Calculated properties

When cubic perovskite SrTaO3 (space group Pm-3m) (+1.5% biaxial strain in the (110) plane) is calculated with HSE06 hybrid DFT, the calculated band gap E_g is 0.0 eV.

When Cu2NiSn (space group R3m) is calculated with PET-OMat-S (machine-learned potential) (remark: without LO-TO splitting), the highest Γ-point phonon frequency is 207 cm-1.

We ran r2SCAN meta-GGA on β-molybdenum disilicide (space group #180) (uniaxially strained by -1% along [11-20]) and found that its photon energy at which the absorption coefficient reaches 10 μm⁻¹ is 1.352 eV, its reflectivity at 589 nm is 55.22 %, its n(589 nm) is 5.556, its extinction coefficient k at 589 nm is 2.579, its n(193 nm) is 2.537 and its extinction coefficient k at 193 nm is 3.654. Experimentally, unstrained MoSi2 (I4/mmm) has a refractive index of 4.752 (in the basal plane).

We ran mTASK on GaAlBe2Si2As6 (space group #1) and found that its calculated band gap E_g is 2.0 eV.

We ran HSE06+D3 on XeF2 (space group I4/mmm) (-0.75% uniaxial strain along [001]) and found that its calculated lowest direct bandgap is 4.838 eV and its hole effective mass m_h* harmonically averaged over directions is 1.773 m0.

When YTiPt6 (space group P4/mmm) is calculated with HSE03, the D(E) averaged from about 0.2 eV below to about 0.2 eV above E_F is 0.364 states/eV per atom.

When AuMgSb (space group #216) (under biaxial strain of +2% in the (001) plane) is calculated with TM, the D(E) averaged from about 0.2 eV below to about 0.2 eV above E_F is 0.172 states/eV per atom, the average band velocity magnitude at E_F is 6.510 10⁵ m/s, the total energy per atom referenced to zero strain is 3.950 meV per atom and the average in-plane stress (tensile positive) is 1.492 GPa.

When AgScKFrCl6 (space group #216) is calculated with HSE06 hybrid DFT, the calculated band gap E_g is 5.0 eV.

When ScInSe2 (space group #123) is calculated with r2SCAN meta-GGA, the calculated density is 5.597 g/cc, the ⟨d_NN⟩ is 2.858 Å, the cell parameter a is 4.042 Å, the unit cell dimension c is 5.771 Å and the ⟨d⟩ from the Sc site to its 6 NNs is 2.867 Å.

When Ge3Sn4C5 (space group P3m1) is calculated with DFT (PBEsol), the average volume per atom is 16 Å³ per atom.

We ran DFT (PBEsol) on HfTiO4 (space group Cmmm) and found that its Debye temperature Θ_D from the average sound velocity is 581.2 K.

We ran SevenNet-l3i5 (machine-learned potential) on Mg2NiGa3 (space group R-3m) and found that its B_0 is 82 GPa.

We ran DFT (PBEsol) on InMnGe (space group #107) and found that its average volume per atom is 16 Å³ per atom.

We ran DFT-LDA on Mg3CuN (space group Pm-3m) and found that its polycrystalline Poisson's ratio ν (Hill average) is 0.241, its polycrystalline longitudinal elastic wave velocity v_l is 6.780 km/s, its S-wave velocity of the polycrystalline material is 3.961 km/s and its Debye temperature Θ_D from the average sound velocity is 539.7 K.

When Pb2FeAsO6 (space group Fm-3m) is calculated with LAK (remark: not the ground state), the magnetization M is 0.5 μ_B/atom.

We ran DFT-LDA on lanthanum bismuthide (LaBi) (space group #123) (at 6 gigapascals) (remark: doubtful) and found that its average band velocity magnitude at E_F is 3.732 10⁵ m/s.

When Sn2GePb (space group #187) (under biaxial strain of -0.8% in the (10-10) plane) is calculated with DFT (PBEsol), the D(E) averaged from about 0.2 eV below to about 0.2 eV above E_F is 0.193 states/eV per atom, the total energy per atom referenced to zero strain is 1.120 meV per atom and the average in-plane stress (tensile positive) is -0.600 GPa.

When ZrScNO2 (space group #74) is calculated with PBEsol0, the photon energy at which the absorption coefficient reaches 10 μm⁻¹ is 3.706 eV, the reflectivity at 589 nm is 20.33 %, the n(589 nm) is 2.626, the extinction coefficient k at 589 nm is 0.194, the n(193 nm) is 2.165 and the extinction coefficient k at 193 nm is 1.471.

When SrHg5P4 (space group P-3m1) is calculated with SOGGA, the average volume per atom is 22 Å³ per atom.

We ran DFT (PBEsol) on ZnLi2GeS2Se2 (space group #42) and found that its formation energy from the elements is -0.8 eV per atom.

We ran mBEEF on AgCo3Ir (space group #160) and found that its magnetization M is 1.2 μ_B/atom.

When Ta3WTe8 (space group #187) is calculated with optB88-vdW, the D(E) averaged from about 0.4 eV below to about 0.4 eV above E_F is 0.584 states/eV per atom.

We ran r2SCAN meta-GGA on Ga2BaB2O7 (space group #63) (remark: doubtful) and found that its hole effective mass m_h* harmonically averaged over directions is 2.349 m0.

We ran MACE-MPA-0 (machine-learned potential) on Ni4ZrHf2Si4 (space group #71) (uniaxially strained by -1% along [001]) and found that its average volume per atom is 14 Å³ per atom.